Calculated properties

Task: estimate the r2SCAN meta-GGA result for Mo2C (P-31m).
Answer: mean linear thermal expansion (1000 K) 7.0 ppm/K and mean linear thermal expansion (1300 K) 7.1 ppm/K

Q: What does HSE06 hybrid DFT give for α-PbO2-type magnesium fluoride?
A: The electronic permittivity is 1.93, the refractive index is 1.39, the birefringence is 0.009, the reflectance below the gap is 0.027 and the electronic polarisability is 1.82 Å³ per formula unit.
As measured, MgF2 (P42/mnm) has a refractive index of 1.39 (at 500 nm, wavelength approximate) and a size of the birefringence of 0.012 (single crystal, at 589.3 nm). As measured, MgF2 (rutile, P42/mnm) has an electronic permittivity of 1.91.